formula  space group  system  method  result
Sr₂Pb₃(1 0 0)  #127  8.4 Å film  GGA-PBE  mean density of states in a window of roughly ±0.2 eV centred on EF 0.734 states/eV per atom
W₄As₄I₃Br  #6  -  rev-vdW-DF2  computed band gap 0.00 eV